DFT results

Q: What does r2SCAN meta-GGA give for Nd₂ThS₅ (space group Pnma, no. 62)?
A: The average Bader volume of Nd is 18.9 Å3, the average Bader volume of Th is 19.8 Å3 and the average Bader volume of S is 26.3 Å3.

Q: What does r2SCAN meta-GGA give for Zr₄AuInN₂ (space group P6̄m2, no. 187)?
A: The average Bader volume of Zr is 14.2 Å3, the average Bader volume of Au is 26.5 Å3, the average Bader volume of In is 27.6 Å3 and the average Bader volume of N is 12.6 Å3.

Task: estimate the r2SCAN meta-GGA result for Sr₄NiSn₈ (space group Pmm2, no. 25).
Answer: average Bader volume of Sr 21.2 Å3, average Bader volume of Ni 17.7 Å3 and average Bader volume of Sn 35.2 Å3

Q: What does r2SCAN meta-GGA give for CaPd₉Sb₂ (space group P4/mmm, no. 123)?
A: The average Bader volume of Ca is 11.4 Å3, the average Bader volume of Pd is 16.9 Å3 and the average Bader volume of Sb is 17.0 Å3.

Q: What does r2SCAN meta-GGA give for ZrZn₁₁Ga (space group C2/m, no. 12)?
A: The average Bader volume of Zr is 16.8 Å3, the average Bader volume of Zn is 14.5 Å3 and the average Bader volume of Ga is 15.8 Å3.

Q: What does r2SCAN meta-GGA give for SrCa₂PdPt₈ (space group R3̄m, no. 166)?
A: The average Bader volume of Sr is 16.8 Å3, the average Bader volume of Ca is 12.9 Å3, the average Bader volume of Pd is 18.7 Å3 and the average Bader volume of Pt is 20.3 Å3.

Q: What does r2SCAN+rVV10 give for C₁₄H₁₂INTe (space group P1̄, no. 2)?
A: The average Bader volume of C is 11.0 Å3, the average Bader volume of H is 6.6 Å3, the average Bader volume of N is 12.6 Å3, the average Bader volume of Te is 33.9 Å3 and the average Bader volume of I is 52.3 Å3.

Q: What does r2SCAN+U give for Rb2NiO2 (space group I4/mmm)?
A: The average Bader volume of Rb is 27.0 Å3, the average Bader volume of Ni is 21.9 Å3 and the average Bader volume of O is 18.5 Å3.